DFT results

r2SCAN+rVV10 with HSE06 band edges run on Fm-3m Cu (100)/Pnnm CaBr₂ (100) interface, lattice match 4 (remark: this method failed a lab check: a barrier's change between two metals on one substrate) finished: electron injection barrier = 2.74 eV, hole injection barrier = 3.15 eV